Relaxed structures from a DFT study of these cases:
- the (112)[1-10] symmetric tilt grain boundary in C11b MoSi2; pulled along its normal at 0 K with the lateral lattice held, 42-site bicrystal 4.5 Å across at its narrowest with boundaries 14 Å apart
- a perfect crystal of C11b MoSi2; pulled normal to (112) at 0 K with the lateral lattice held and no shear, in its smallest cell

They can include metastable forms, forms that only their symmetry keeps from distorting, and reference structures, such as a clean host or a free molecule. Many lattices were held, and may come from another functional. Learned potentials proposed many of the starting structures, and made any amorphous part.

A periodic cell (14 Mo and 28 Si atoms), relaxed in r2SCAN with the lattice held, which leaves a tensile stress of 0.1 GPa along z:
42
Lattice="4.5307 0 0 0 4.5201 0 0 0 28.2171" pbc="T T T"
Mo 1.13 0.518 0.007
Si 3.396 4.017 1.136
Si 1.13 2.736 1.351
Mo 3.395 1.693 2.207
Si 1.13 0.559 2.753
Si 3.395 3.958 3.563
Mo 1.13 2.822 4.098
Si 3.395 1.702 4.752
Si 1.129 0.552 5.422
Mo 3.395 3.956 6.098
Si 1.129 2.835 6.714
Si 3.395 1.687 7.408
Mo 1.129 0.566 8.024
Si 3.395 3.97 8.7
Si 1.129 2.82 9.37
Mo 3.394 1.7 10.024
Si 1.129 0.565 10.559
Si 3.395 3.963 11.369
Mo 1.129 2.83 11.915
Si 3.394 1.786 12.771
Si 1.128 0.505 12.986
Mo 3.395 4.004 14.115
Si 1.13 0.505 15.244
Si 3.395 1.786 15.459
Mo 1.129 2.829 16.316
Si 3.395 3.963 16.862
Si 1.129 0.564 17.672
Mo 3.395 1.7 18.207
Si 1.129 2.82 18.861
Si 3.394 3.97 19.53
Mo 1.129 0.566 20.206
Si 3.394 1.687 20.822
Si 1.129 2.835 21.517
Mo 3.395 3.955 22.133
Si 1.129 0.552 22.809
Si 3.395 1.702 23.479
Mo 1.129 2.822 24.132
Si 3.395 3.957 24.667
Si 1.129 0.559 25.477
Mo 3.395 1.692 26.023
Si 1.129 2.736 26.88
Si 3.393 4.017 27.095

A periodic cell (14 Mo and 28 Si atoms), relaxed in r2SCAN with the lattice held, which leaves a tensile stress of 11.1 GPa along z:
42
Lattice="4.5307 0 0 0 4.5201 0 0 0 29.0636" pbc="T T T"
Mo 1.129 0.494 0.008
Si 3.395 4.01 1.168
Si 1.13 2.715 1.404
Mo 3.395 1.678 2.307
Si 1.13 0.552 2.871
Si 3.395 3.946 3.677
Mo 1.129 2.816 4.242
Si 3.395 1.694 4.903
Si 1.129 0.546 5.606
Mo 3.394 3.951 6.284
Si 1.129 2.834 6.915
Si 3.395 1.683 7.633
Mo 1.129 0.566 8.264
Si 3.394 3.972 8.942
Si 1.129 2.824 9.646
Mo 3.395 1.702 10.306
Si 1.129 0.572 10.871
Si 3.394 3.965 11.677
Mo 1.129 2.839 12.242
Si 3.394 1.802 13.145
Si 1.128 0.507 13.38
Mo 3.394 4.023 14.54
Si 1.13 0.507 15.7
Si 3.395 1.801 15.935
Mo 1.129 2.839 16.839
Si 3.394 3.965 17.403
Si 1.128 0.572 18.209
Mo 3.394 1.702 18.774
Si 1.128 2.823 19.435
Si 3.394 3.971 20.138
Mo 1.129 0.566 20.816
Si 3.394 1.683 21.447
Si 1.128 2.833 22.165
Mo 3.394 3.95 22.796
Si 1.129 0.545 23.474
Si 3.394 1.693 24.177
Mo 1.129 2.815 24.837
Si 3.394 3.945 25.402
Si 1.129 0.552 26.208
Mo 3.394 1.678 26.773
Si 1.129 2.715 27.677
Si 3.394 4.01 27.911

A periodic cell (14 Mo and 28 Si atoms), relaxed in r2SCAN with the lattice held, which leaves a tensile stress of 19.1 GPa along z:
42
Lattice="4.5307 0 0 0 4.5201 0 0 0 29.9101" pbc="T T T"
Mo 1.132 0.466 0.008
Si 3.397 4.009 1.203
Si 1.132 2.694 1.441
Mo 3.397 1.67 2.408
Si 1.132 0.56 3.013
Si 3.397 3.936 3.789
Mo 1.132 2.815 4.394
Si 3.397 1.692 5.055
Si 1.132 0.547 5.79
Mo 3.398 3.954 6.47
Si 1.132 2.839 7.115
Si 3.398 1.687 7.852
Mo 1.132 0.572 8.498
Si 3.398 3.979 9.177
Si 1.133 2.834 9.912
Mo 3.398 1.711 10.573
Si 1.133 0.59 11.179
Si 3.399 3.966 11.954
Mo 1.133 2.857 12.56
Si 3.399 1.834 13.528
Si 1.133 0.518 13.765
Mo 3.398 4.061 14.962
Si 1.133 0.518 16.157
Si 3.398 1.834 16.396
Mo 1.133 2.857 17.363
Si 3.398 3.966 17.967
Si 1.133 0.59 18.744
Mo 3.398 1.711 19.349
Si 1.133 2.835 20.01
Si 3.398 3.979 20.745
Mo 1.133 0.573 21.425
Si 3.398 1.687 22.07
Si 1.133 2.84 22.807
Mo 3.398 3.954 23.453
Si 1.133 0.548 24.133
Si 3.398 1.693 24.867
Mo 1.132 2.816 25.529
Si 3.397 3.936 26.134
Si 1.132 0.561 26.909
Mo 3.397 1.67 27.515
Si 1.132 2.693 28.484
Si 3.397 4.009 28.72

A periodic cell (14 Mo and 28 Si atoms), relaxed in r2SCAN with the lattice held, which leaves a tensile stress of 23.6 GPa along z:
42
Lattice="4.5307 0 0 0 4.5201 0 0 0 30.7566" pbc="T T T"
Si 3.399 3.998 1.248
Si 1.133 2.64 1.414
Mo 3.398 1.661 2.521
Si 1.133 0.595 3.23
Si 3.399 3.92 3.901
Mo 1.133 2.821 4.586
Si 3.399 1.692 5.226
Si 1.133 0.554 5.993
Mo 3.398 3.96 6.664
Si 1.133 2.842 7.318
Si 3.399 1.693 8.072
Mo 1.134 0.575 8.727
Si 3.399 3.981 9.4
Si 1.134 2.842 10.164
Mo 3.399 1.715 10.807
Si 1.134 0.613 11.486
Si 3.399 3.944 12.168
Mo 1.134 2.872 12.865
Si 3.399 1.888 13.952
Si 1.134 0.534 14.14
Mo 3.399 4.124 15.371
Si 1.134 0.53 16.625
Si 3.399 1.889 16.787
Mo 1.134 2.867 17.899
Si 3.399 3.931 18.614
Si 1.134 0.608 19.279
Mo 3.399 1.707 19.967
Si 1.134 2.835 20.606
Si 3.399 3.973 21.374
Mo 1.134 0.567 22.045
Si 3.399 1.685 22.699
Si 1.134 2.835 23.453
Mo 3.399 3.952 24.108
Si 1.134 0.546 24.78
Si 3.399 1.685 25.545
Mo 1.134 2.813 26.187
Si 3.399 3.915 26.867
Si 1.133 0.584 27.549
Mo 3.399 1.656 28.246
Si 1.133 2.641 29.333
Si 3.399 3.994 29.519
Mo 1.133 0.405 30.753

A periodic cell (14 Mo and 28 Si atoms), relaxed in r2SCAN with the lattice held, which leaves a tensile stress of 23.3 GPa along z:
42
Lattice="4.5307 0 0 0 4.5201 0 0 0 30.9682" pbc="T T T"
Si 1.133 2.614 1.225
Si 3.398 4.019 1.25
Mo 3.398 1.697 2.533
Si 1.133 0.69 3.362
Si 3.399 3.954 3.92
Mo 1.133 2.881 4.678
Si 3.399 1.749 5.285
Si 1.133 0.618 6.072
Mo 3.399 4.023 6.729
Si 1.133 2.901 7.381
Si 3.399 1.754 8.132
Mo 1.133 0.638 8.793
Si 3.399 4.046 9.471
Si 1.133 2.903 10.222
Mo 3.399 1.779 10.876
Si 1.133 0.66 11.528
Si 3.399 4.037 12.278
Mo 1.133 2.922 12.899
Si 3.399 1.897 13.844
Si 1.134 0.573 14.196
Mo 3.4 4.148 15.268
Si 3.398 1.925 16.63
Si 1.132 0.51 16.729
Mo 1.131 2.828 18.031
Si 3.397 3.816 18.899
Si 1.132 0.574 19.419
Mo 3.397 1.638 20.212
Si 1.132 2.774 20.806
Si 3.397 3.905 21.596
Mo 1.132 0.502 22.254
Si 3.397 1.626 22.902
Si 1.131 2.773 23.655
Mo 3.397 3.89 24.319
Si 1.131 0.485 24.991
Si 3.397 1.628 25.745
Mo 1.132 2.754 26.401
Si 3.397 3.872 27.049
Si 1.132 0.501 27.795
Mo 3.397 1.612 28.425
Si 1.132 2.634 29.388
Si 3.397 3.96 29.71
Mo 1.132 0.39 30.819

A periodic cell (14 Mo and 28 Si atoms), relaxed in PBEsol with the lattice held, which leaves a tensile stress of 0.4 GPa along z:
42
Lattice="4.5212 0 0 0 4.5106 0 0 0 28.1578" pbc="T T T"
Mo 1.131 0.538 -0.001
Si 3.393 4.022 1.124
Si 1.132 2.748 1.335
Mo 3.392 1.705 2.192
Si 1.131 0.567 2.736
Si 3.392 3.959 3.549
Mo 1.131 2.821 4.079
Si 3.392 1.703 4.737
Si 1.131 0.553 5.399
Mo 3.392 3.947 6.079
Si 1.131 2.825 6.691
Si 3.392 1.68 7.385
Mo 1.131 0.558 7.997
Si 3.392 3.951 8.677
Si 1.131 2.802 9.339
Mo 3.392 1.683 9.997
Si 1.131 0.546 10.527
Si 3.392 3.938 11.34
Mo 1.131 2.799 11.884
Si 3.392 1.756 12.741
Si 1.131 0.482 12.952
Mo 3.392 3.966 14.078
Si 1.131 0.482 15.203
Si 3.392 1.756 15.414
Mo 1.131 2.799 16.271
Si 3.392 3.937 16.815
Si 1.131 0.545 17.627
Mo 3.392 1.683 18.158
Si 1.131 2.801 18.816
Si 3.392 3.951 19.478
Mo 1.131 0.557 20.158
Si 3.392 1.679 20.77
Si 1.131 2.824 21.464
Mo 3.392 3.946 22.076
Si 1.131 0.553 22.756
Si 3.392 1.702 23.418
Mo 1.131 2.821 24.076
Si 3.392 3.958 24.606
Si 1.131 0.566 25.419
Mo 3.392 1.704 25.963
Si 1.131 2.748 26.82
Si 3.391 4.022 27.031

A periodic cell (14 Mo and 28 Si atoms), relaxed in PBEsol with the lattice held, which leaves a tensile stress of 11.2 GPa along z:
42
Lattice="4.5212 0 0 0 4.5106 0 0 0 29.0026" pbc="T T T"
Mo 1.123 0.522 -0.002
Si 3.383 4.023 1.155
Si 1.123 2.735 1.384
Mo 3.384 1.698 2.291
Si 1.123 0.566 2.851
Si 3.384 3.953 3.66
Mo 1.123 2.82 4.222
Si 3.384 1.7 4.888
Si 1.123 0.552 5.58
Mo 3.384 3.947 6.263
Si 1.123 2.828 6.892
Si 3.384 1.681 7.607
Mo 1.123 0.561 8.235
Si 3.384 3.956 8.919
Si 1.123 2.808 9.611
Mo 3.384 1.688 10.277
Si 1.123 0.555 10.838
Si 3.384 3.943 11.648
Mo 1.123 2.811 12.208
Si 3.384 1.773 13.114
Si 1.123 0.485 13.343
Mo 3.384 3.986 14.5
Si 1.123 0.485 15.657
Si 3.384 1.773 15.886
Mo 1.123 2.81 16.793
Si 3.384 3.943 17.352
Si 1.123 0.555 18.162
Mo 3.384 1.688 18.723
Si 1.123 2.808 19.389
Si 3.384 3.956 20.081
Mo 1.123 0.561 20.765
Si 3.384 1.681 21.393
Si 1.123 2.828 22.108
Mo 3.384 3.947 22.737
Si 1.123 0.552 23.42
Si 3.384 1.701 24.113
Mo 1.123 2.821 24.778
Si 3.384 3.953 25.34
Si 1.123 0.565 26.15
Mo 3.383 1.698 26.709
Si 1.123 2.735 27.614
Si 3.383 4.023 27.845

A periodic cell (14 Mo and 28 Si atoms), relaxed in PBEsol with the lattice held, which leaves a tensile stress of 19.2 GPa along z:
42
Lattice="4.5212 0 0 0 4.5106 0 0 0 29.8473" pbc="T T T"
Mo 1.121 0.492 0.002
Si 3.382 4.02 1.193
Si 1.121 2.712 1.429
Mo 3.382 1.686 2.396
Si 1.121 0.565 2.987
Si 3.382 3.94 3.776
Mo 1.122 2.815 4.376
Si 3.382 1.692 5.044
Si 1.122 0.545 5.764
Mo 3.382 3.942 6.452
Si 1.122 2.825 7.097
Si 3.382 1.675 7.828
Mo 1.122 0.558 8.472
Si 3.382 3.955 9.16
Si 1.122 2.808 9.879
Mo 3.382 1.686 10.548
Si 1.122 0.56 11.149
Si 3.382 3.935 11.935
Mo 1.121 2.815 12.528
Si 3.382 1.79 13.498
Si 1.121 0.481 13.731
Mo 3.382 4.01 14.925
Si 1.121 0.482 16.116
Si 3.382 1.79 16.352
Mo 1.121 2.815 17.32
Si 3.382 3.936 17.911
Si 1.122 0.561 18.699
Mo 3.382 1.687 19.299
Si 1.122 2.809 19.967
Si 3.382 3.956 20.687
Mo 1.122 0.559 21.375
Si 3.382 1.676 22.019
Si 1.122 2.826 22.751
Mo 3.382 3.943 23.395
Si 1.122 0.547 24.083
Si 3.382 1.694 24.803
Mo 1.122 2.816 25.471
Si 3.382 3.941 26.072
Si 1.122 0.567 26.858
Mo 3.383 1.687 27.451
Si 1.122 2.711 28.423
Si 3.382 4.021 28.654

A periodic cell (14 Mo and 28 Si atoms), relaxed in PBEsol with the lattice held, which leaves a tensile stress of 24.3 GPa along z:
42
Lattice="4.5212 0 0 0 4.5106 0 0 0 30.692" pbc="T T T"
Mo 1.12 0.439 0.001
Si 3.381 4.012 1.234
Si 1.12 2.67 1.435
Mo 3.381 1.675 2.507
Si 1.12 0.58 3.166
Si 3.381 3.923 3.885
Mo 1.12 2.811 4.551
Si 3.381 1.686 5.208
Si 1.12 0.542 5.953
Mo 3.381 3.939 6.641
Si 1.12 2.821 7.298
Si 3.381 1.671 8.041
Mo 1.12 0.553 8.699
Si 3.381 3.95 9.386
Si 1.12 2.807 10.132
Mo 3.381 1.681 10.788
Si 1.12 0.571 11.455
Si 3.381 3.911 12.17
Mo 1.12 2.818 12.834
Si 3.381 1.825 13.91
Si 1.12 0.481 14.105
Mo 3.381 4.056 15.346
Si 1.12 0.483 16.58
Si 3.381 1.825 16.779
Mo 1.121 2.82 17.852
Si 3.381 3.914 18.512
Si 1.12 0.572 19.231
Mo 3.381 1.683 19.897
Si 1.12 2.809 20.553
Si 3.381 3.952 21.299
Mo 1.12 0.555 21.986
Si 3.381 1.673 22.644
Si 1.12 2.823 23.387
Mo 3.381 3.941 24.045
Si 1.12 0.544 24.732
Si 3.381 1.688 25.477
Mo 1.121 2.813 26.134
Si 3.381 3.924 26.801
Si 1.121 0.584 27.516
Mo 3.381 1.676 28.18
Si 1.12 2.669 29.258
Si 3.381 4.013 29.452

A periodic cell (14 Mo and 28 Si atoms), relaxed in PBEsol with the lattice held, which leaves a tensile stress of 26.5 GPa along z:
42
Lattice="4.5212 0 0 0 4.5106 0 0 0 31.5368" pbc="T T T"
Mo 1.124 0.359 0.005
Si 3.384 3.995 1.289
Si 1.124 2.603 1.412
Mo 3.384 1.662 2.632
Si 1.124 0.614 3.395
Si 3.384 3.904 4.001
Mo 1.124 2.815 4.76
Si 3.384 1.685 5.389
Si 1.124 0.547 6.158
Mo 3.385 3.943 6.837
Si 1.124 2.821 7.501
Si 3.385 1.675 8.255
Mo 1.124 0.553 8.917
Si 3.385 3.949 9.597
Si 1.124 2.811 10.367
Mo 3.384 1.681 10.994
Si 1.124 0.591 11.754
Si 3.385 3.881 12.361
Mo 1.124 2.833 13.122
Si 3.385 1.892 14.342
Si 1.124 0.499 14.466
Mo 3.385 4.136 15.746
Si 1.124 0.497 17.051
Si 3.385 1.894 17.15
Mo 1.124 2.83 18.395
Si 3.385 3.872 19.171
Si 1.123 0.589 19.766
Mo 3.384 1.676 20.533
Si 1.123 2.807 21.158
Si 3.384 3.945 21.93
Mo 1.123 0.55 22.607
Si 3.384 1.673 23.271
Si 1.123 2.82 24.025
Mo 3.384 3.943 24.688
Si 1.123 0.547 25.366
Si 3.384 1.685 26.138
Mo 1.123 2.817 26.763
Si 3.384 3.904 27.528
Si 1.123 0.62 28.126
Mo 3.384 1.663 28.898
Si 1.123 2.6 30.139
Si 3.384 3.996 30.242

A periodic cell (14 Mo and 28 Si atoms), relaxed in PBEsol with the lattice held, which leaves a tensile stress of 27.1 GPa along z:
42
Lattice="4.5212 0 0 0 4.5106 0 0 0 31.9591" pbc="T T T"
Mo 1.124 0.318 0.013
Si 3.385 3.987 1.325
Si 1.124 2.57 1.406
Mo 3.384 1.656 2.704
Si 1.124 0.632 3.514
Si 3.384 3.897 4.066
Mo 1.123 2.82 4.872
Si 3.384 1.688 5.487
Si 1.124 0.551 6.266
Mo 3.385 3.947 6.942
Si 1.124 2.823 7.607
Si 3.385 1.678 8.364
Mo 1.124 0.554 9.028
Si 3.385 3.95 9.704
Si 1.124 2.813 10.484
Mo 3.385 1.681 11.097
Si 1.124 0.605 11.908
Si 3.385 3.868 12.456
Mo 1.124 2.845 13.268
Si 3.385 1.934 14.573
Si 1.125 0.514 14.651
Mo 3.385 4.187 15.962
Si 1.125 0.512 17.3
Si 3.385 1.935 17.352
Mo 1.124 2.841 18.685
Si 3.385 3.859 19.508
Si 1.125 0.602 20.047
Mo 3.385 1.676 20.864
Si 1.125 2.811 21.474
Si 3.385 3.946 22.257
Mo 1.125 0.552 22.931
Si 3.385 1.676 23.596
Si 1.125 2.822 24.352
Mo 3.386 3.946 25.018
Si 1.125 0.551 25.693
Si 3.385 1.688 26.474
Mo 1.125 2.822 27.086
Si 3.385 3.897 27.897
Si 1.124 0.638 28.443
Mo 3.385 1.658 29.261
Si 1.124 2.568 30.582
Si 3.385 3.988 30.641

A periodic cell (14 Mo and 28 Si atoms), relaxed in RPBE with the lattice held, which leaves a tensile stress of 0.2 GPa along z:
42
Lattice="4.5715 0 0 0 4.5607 0 0 0 28.4709" pbc="T T T"
Mo 1.14 0.533 0.003
Si 3.425 4.056 1.14
Si 1.14 2.769 1.353
Mo 3.425 1.713 2.223
Si 1.14 0.566 2.775
Si 3.425 3.996 3.591
Mo 1.14 2.848 4.13
Si 3.425 1.714 4.792
Si 1.14 0.557 5.465
Mo 3.426 3.987 6.15
Si 1.14 2.854 6.77
Si 3.425 1.697 7.47
Mo 1.14 0.564 8.091
Si 3.425 3.995 8.775
Si 1.14 2.837 9.448
Mo 3.425 1.704 10.11
Si 1.14 0.556 10.65
Si 3.425 3.986 11.466
Mo 1.139 2.839 12.018
Si 3.425 1.782 12.887
Si 1.139 0.495 13.101
Mo 3.425 4.018 14.238
Si 1.141 0.495 15.375
Si 3.426 1.782 15.589
Mo 1.14 2.839 16.458
Si 3.426 3.986 17.01
Si 1.14 0.556 17.827
Mo 3.426 1.703 18.366
Si 1.14 2.837 19.028
Si 3.426 3.995 19.701
Mo 1.14 0.564 20.386
Si 3.426 1.697 21.006
Si 1.14 2.854 21.706
Mo 3.426 3.987 22.326
Si 1.14 0.556 23.011
Si 3.426 1.714 23.684
Mo 1.14 2.848 24.346
Si 3.426 3.995 24.885
Si 1.14 0.566 25.702
Mo 3.426 1.713 26.253
Si 1.141 2.769 27.123
Si 3.427 4.056 27.337

A periodic cell (14 Mo and 28 Si atoms), relaxed in RPBE with the lattice held, which leaves a tensile stress of 10.0 GPa along z:
42
Lattice="4.5715 0 0 0 4.5607 0 0 0 29.325" pbc="T T T"
Mo 1.138 0.515 0.002
Si 3.423 4.055 1.171
Si 1.137 2.754 1.402
Mo 3.423 1.704 2.323
Si 1.137 0.564 2.892
Si 3.423 3.988 3.704
Mo 1.138 2.846 4.275
Si 3.423 1.71 4.944
Si 1.138 0.554 5.649
Mo 3.424 3.987 6.337
Si 1.138 2.857 6.973
Si 3.424 1.698 7.695
Mo 1.138 0.568 8.331
Si 3.424 4 9.019
Si 1.138 2.843 9.723
Mo 3.424 1.709 10.393
Si 1.138 0.566 10.963
Si 3.424 3.991 11.776
Mo 1.138 2.85 12.345
Si 3.424 1.8 13.263
Si 1.138 0.499 13.496
Mo 3.424 4.039 14.665
Si 1.138 0.499 15.834
Si 3.424 1.8 16.065
Mo 1.138 2.85 16.985
Si 3.424 3.99 17.555
Si 1.138 0.566 18.367
Mo 3.424 1.708 18.938
Si 1.138 2.843 19.607
Si 3.424 4 20.311
Mo 1.138 0.567 20.999
Si 3.424 1.697 21.635
Si 1.138 2.856 22.357
Mo 3.424 3.986 22.993
Si 1.138 0.554 23.681
Si 3.424 1.71 24.386
Mo 1.138 2.845 25.055
Si 3.424 3.988 25.625
Si 1.138 0.563 26.438
Mo 3.423 1.703 27.007
Si 1.138 2.754 27.926
Si 3.424 4.055 28.159

A periodic cell (14 Mo and 28 Si atoms), relaxed in RPBE with the lattice held, which leaves a tensile stress of 17.2 GPa along z:
42
Lattice="4.5715 0 0 0 4.5607 0 0 0 30.1791" pbc="T T T"
Mo 1.142 0.484 -0.002
Si 3.428 4.053 1.205
Si 1.142 2.73 1.438
Mo 3.428 1.693 2.424
Si 1.142 0.568 3.032
Si 3.428 3.976 3.816
Mo 1.143 2.842 4.428
Si 3.428 1.705 5.098
Si 1.142 0.551 5.831
Mo 3.428 3.985 6.523
Si 1.142 2.856 7.174
Si 3.428 1.696 7.914
Mo 1.143 0.567 8.565
Si 3.428 4.001 9.257
Si 1.143 2.846 9.989
Mo 3.428 1.709 10.66
Si 1.143 0.576 11.272
Si 3.428 3.984 12.056
Mo 1.143 2.858 12.663
Si 3.428 1.821 13.65
Si 1.142 0.499 13.883
Mo 3.428 4.068 15.088
Si 1.142 0.499 16.294
Si 3.428 1.822 16.527
Mo 1.142 2.859 17.514
Si 3.428 3.984 18.121
Si 1.142 0.576 18.905
Mo 3.428 1.71 19.517
Si 1.142 2.847 20.188
Si 3.428 4.001 20.92
Mo 1.142 0.567 21.612
Si 3.428 1.695 22.263
Si 1.142 2.857 23.003
Mo 3.427 3.985 23.654
Si 1.142 0.551 24.346
Si 3.427 1.705 25.079
Mo 1.142 2.842 25.749
Si 3.427 3.976 26.362
Si 1.142 0.568 27.146
Mo 3.427 1.693 27.753
Si 1.142 2.73 28.739
Si 3.428 4.053 28.973

A periodic cell (14 Mo and 28 Si atoms), relaxed in RPBE with the lattice held, which leaves a tensile stress of 21.5 GPa along z:
42
Lattice="4.5715 0 0 0 4.5607 0 0 0 31.0332" pbc="T T T"
Mo 1.139 0.43 0.008
Si 3.425 4.047 1.252
Si 1.139 2.689 1.447
Mo 3.425 1.685 2.54
Si 1.139 0.589 3.221
Si 3.425 3.961 3.93
Mo 1.139 2.843 4.61
Si 3.425 1.702 5.266
Si 1.139 0.552 6.025
Mo 3.425 3.987 6.715
Si 1.139 2.856 7.377
Si 3.425 1.697 8.131
Mo 1.139 0.566 8.793
Si 3.425 4.001 9.482
Si 1.139 2.851 10.242
Mo 3.425 1.711 10.896
Si 1.139 0.594 11.582
Si 3.425 3.962 12.282
Mo 1.139 2.869 12.971
Si 3.425 1.87 14.077
Si 1.139 0.508 14.261
Mo 3.425 4.129 15.514
Si 1.139 0.509 16.768
Si 3.425 1.871 16.948
Mo 1.139 2.87 18.058
Si 3.425 3.962 18.748
Si 1.139 0.595 19.447
Mo 3.425 1.712 20.134
Si 1.139 2.853 20.787
Si 3.425 4.003 21.548
Mo 1.139 0.568 22.236
Si 3.424 1.7 22.897
Si 1.139 2.859 23.653
Mo 3.425 3.99 24.315
Si 1.139 0.556 25.002
Si 3.425 1.705 25.763
Mo 1.139 2.846 26.417
Si 3.425 3.963 27.103
Si 1.139 0.596 27.802
Mo 3.425 1.688 28.493
Si 1.139 2.687 29.605
Si 3.425 4.049 29.781
